Computed values

r2SCAN ΔSCF on r2SCAN+rVV10 geometries gives a surface Ga atom (bonded to 3 O, and to N of the adsorbate; 0.2 Å below the adsorbate-free surface's top heavy atom; one of 3 alike) beside intact adsorbed Hf(NMe2)4 on bare β-Ga2O3(010) (coverage 0.73 per nm²) (remark: its lab check passed, but had no case like this; the surface is metastable, as it has a lower form; partly dissociated, with a bond stretched by over 18%; its calibration, in a metal, may not carry over; a bond of the surface opens) a Ga 2p3/2 binding energy (referenced to the vacuum level of the adsorbate-free surface, calibrated to one measured line) of 1122.96 eV.

r2SCAN ΔSCF on r2SCAN+rVV10 geometries gives a Si atom (in SiH3; bonded to 3 H, and to O of the surface) of the adsorbed product of the step O-H* + SiH3(NiPr2) → O-SiH3* + HNiPr2 on hydroxylated rutile SnO2(110), with 4.7 terminal OH and 4.7 bridging OH per nm² (coverage 0.78 per nm²) (remark: its lab check passed, but had no case like this; the product may have lower forms) a Si 2p3/2 binding energy (referenced to the vacuum level of the adsorbate-free surface, calibrated to one measured line) of 106.11 eV.

ωB97M-V//ωB97X-D3(BJ) predicts that the gas-phase reaction VOCl3 + HN(CH3)2 → VO(N(CH3)2)Cl2 + HCl (remark: this method missed its lab check on activation energies) has a H(TS) − H(separated reactants) at 298 K on the singlet (S = 0) surface of 36.0 kJ/mol.

hybrid DFT (HSE06) predicts that O_i point defect near the interface of a-HfO2 on a-In2O3 (2.9 Å into the amorphous In2O3 from interface 2, bonded to 1 Hf + 2 In at charge +1, bonded to 4 In at charge -2, Fermi level at the VBM of amorphous In2O3, against O2 molecules) (remark: one site in one model; the defect moves or rebonds away from this site; a charge may be bound only by the small cell; not checked against measurements) has an E_form(q = +1) of -0.47 eV.

HSE06 on r2SCAN geometries gives the nearest metal to an H on metal at an O vacancy holding one H (charge +1) in In-Ga-Zn oxide (amorphous, 1:1:4 metal atomic ratio) (remark: such values missed their lab check; a learned potential made the glass; some sites include a lasting rearrangement of the glass) an average absolute value of e²qQ/h (C_Q) for ⁶⁷Zn at 9 such sites occupied by zinc of 20.4 MHz, a minimum magnitude of the ⁶⁷Zn quadrupolar coupling constant C_Q over 9 sites where that atom is Zn of 6.1 MHz, a highest absolute value of C_Q(⁶⁷Zn) across 9 Zn-occupied sites of 35.6 MHz, a SD (1σ) of abs(C_Q) for ⁶⁷Zn over 9 Zn sites of 8.9 MHz, a mean absolute ⁷¹Ga NQCC (C_Q) across 8 sites where that atom is Ga of 16.3 MHz and a lower end of the range of unsigned ⁷¹Ga quadrupole couplings C_Q at 8 such gallium sites of 5.9 MHz.

DFT (r2SCAN) predicts that V-doped 4H-SiC (P6₃mc, 1.3×10²¹ cm⁻³, 2.78% of C sites substituted) (neutral dopants in a periodic supercell, hexagonal site with 4 Si neighbours, lattice fixed at the undoped host's r2SCAN values, site symmetry m, without spin-orbit coupling) (remark: not checked against measurements; another form is close in energy, and other methods may prefer it) has a dopant-induced VB edge shift (host-core reference) of -0.124 eV, a Bloch character retained by the valence band edge of 82 %, a V contribution to the valence band maximum of 0.9 %, a VBM exchange splitting ΔE_ex (minority − majority) of 0.009 eV, a doping-induced conduction band edge shift (aligned at the host cores) of -0.052 eV and an unfolded spectral weight of the conduction band minimum of 83 %.

harmonic transition-state theory on RPBE//rev-vdW-DF2 predicts that the reaction Mo((CH3)3CN)2(N(CH3)2)* → Mo((CH3)3CN)2* + N(CH3)2* on Si-terminated Mo5Si3(110) has a log₁₀ of the forward rate constant k_f (s⁻¹) at 200 °C of 13.0, a log₁₀ of the forward rate constant k_f (s⁻¹) at 300 °C of 13.1, a log₁₀ of the forward rate constant k_f (s⁻¹) at 400 °C of 13.1 and a log10 k_b (s⁻¹ per site, unit coverages) at 300 °C of 3.6.

r2SCAN molecular dynamics gives the recoil ejection of Nb from the surface of clean Nb(100) (kick along the outward normal to the outermost Nb, 9 Nb-Nb bonds to the surface, 0.87 nm² cell at 0 K) (remark: not checked against measurements) a residual outward E_k of escaped Nb (est., E_recoil = 7.7 eV) of 0.36 eV and a residual outward E_k of escaped Nb (est., E_recoil = 10.01 eV) of 2.72 eV.

HSE06 on r2SCAN+rVV10 geometries gives 2H-phase WSe2 (P63/mmc) with 2.08% Te-for-Se substitution (dopant concentration 6.7×10²⁰ cm⁻³) (layered crystal in bulk form, neutral dopant superlattice, r2SCAN+rVV10 cell parameters of the undoped host, SOC excluded) (remark: not checked against measurements) an energy of the conduction valley at 0.25 of the way from K to H relative to the band edge in the undoped host of 0.256 eV, a change upon doping in the energy offset from the CBM of the conduction valley at fractional position 0.25 on the path from K to H of 0.030 eV, an E_v − E_v,K (undoped host) of 0.190 eV and a doping-induced change in the energy separation between the valence band maximum and the valence valley at K of -0.009 eV.

HSE06 at r2SCAN's lattice predicts that the Ga(Mg)-B(Mg) complex in periclase (magnesium monoxide) (charge 0, Cs symmetry, local vibrational mode: the highest of 3, an asymmetric O-B-O stretch) (remark: its lab check passed, but had no case like this) has a mode frequency (harmonic) of 1281 cm-1.

HSE06-D3(BJ)//r2SCAN+rVV10 gives the reaction La-O-H* + AlMe3 → La-O-AlMe2* + CH4 (next cycle's ligand exchange; following O-H* + LaCp3 → O-La(C5H5)2* + CpH and then O-La(C5H5)2* + H2O → O-La(C5H5)(OH)* + CpH and then O-La(C5H5)(OH)* + H2O → O-La(OH)2* + CpH; the grafted La is bonded to two O and two OH of the surface) on SiO2(101) (α-cristobalite, 4.9 single silanols/nm²) (computational cell spanning 1.63 nm^2) (remark: r2SCAN+rVV10 missed its lab check on barriers; the starting surface has a lower form) a transition-state energy above the adsorbed reactants of 1.15 eV, a transition-state energy relative to the separated reactants of -0.83 eV and a reverse activation barrier E_a,r with respect to the adsorbed products of 1.16 eV.

RPBE on r2SCAN geometries gives Os migration by the vacancy mechanism in Ti2CN [I41/amd] (an ordered alloy, on Ti's site, paired with a vacancy of Ti) (remark: not checked against measurements) a solute–vacancy binding enthalpy at 0 K (positive when the pair is bound) of 0.42 eV.

hybrid DFT (HSE06) gives Li-site vanadium in trigonal lithium metaniobate (chemical potentials referenced to the elemental phases) (remark: a hybrid suits this metal reservoir poorly; not checked against measurements) an energy of defect formation with the Fermi level at the gap centre of -2.79 eV, a ground-state defect charge for E_F − E_V = E_g/2 of 3 e, a formation energy in the +4 charge state with the Fermi level at the valence band maximum of -12.54 eV, a formation energy in the +3 charge state with the Fermi level at the valence band maximum of -10.48 eV, a formation energy in the +2 charge state with the Fermi level at the valence band maximum of -7.83 eV and a formation energy in the +1 charge state with the Fermi level at the valence band maximum of -3.96 eV.

DFT (r2SCAN) gives Mn substituting for Cu at the coincidence interface of Al-terminated θ-CuAl2(001) with Ti(0001) (1 solute per 1.08 nm², 3:15 surface unit cell match, twist angle 15°, Ti strain 0.1% and -3.6%) (remark: not checked against measurements; an idealized interface, with no sites tried inside the Ti; the partner has distorted; the host has moments that may be an artifact; the interface was relaxed in a higher electronic state; the conductor would break within itself first; the fracture surfaces are metastable) a free-surface segregation energy from a substitutional site in bulk CuAl2 (negative if bound), solute on the CuAl2 fracture surface of -0.16 eV.

HSE06+D3(BJ)//r2SCAN+rVV10 gives Sn_6 on single-layer WS2 (lowest-lying isomer found, unreacted with the support) (remark: the same calculation in r2SCAN+rVV10 missed its lab check) an energy released per atom when isolated adatoms aggregate into the cluster (positive if exothermic) of 1.65 eV, a per-atom atomization energy of the supported cluster, to free atoms and the bare surface of 2.86 eV and a fragmentation energy into adsorbed clusters of 4 and 2 atoms of 2.44 eV.

r2SCAN on r2SCAN+rVV10 geometries predicts that a surface Ir atom (bonded to 9 Ir, and to Br of the adsorbate; 0.1 Å above the adsorbate-free surface's top heavy atom; one of 3 alike) beside intact adsorbed SiBr4 on clean Ir(111) (surface coverage 0.98 nm⁻²) (remark: at best metastable, as a reacted form is lower) has a ground-state Bader charge of Ir of 0.03 e and an atoms-in-molecules (AIM) charge on Ir with the core vacancy present and its charge counted of -0.13 e.